DFT results

GaP, O–vacancy complex (O_P–Vac_Ga), charge 0, spin 1, about C3v symmetry, nucleus: P with 3 Ga at 2.34 to 2.36 Å, with the most spin, mean of 3 alike by HSE06 (remark: the isotropic part lacks core polarization) => isotropic component of the phosphorus-31 hyperfine tensor 250 MHz, dipolar ³¹P hyperfine coupling T (A∥ = A_iso + 2T) 77.5 MHz
InP, Na dopant on an In site (Na_In), charge -1, spin 1/2, about C3v symmetry, nucleus: P with 4 In at 2.56 Å, 3.86 Å from the atom with the most spin, mean of 3 alike by DD-PBE0 on HSE06 geometries (remark: the isotropic part lacks core polarization) => isotropic component of the phosphorus-31 hyperfine tensor 21.9 MHz, dipolar ³¹P hyperfine coupling T (A∥ = A_iso + 2T) 19.8 MHz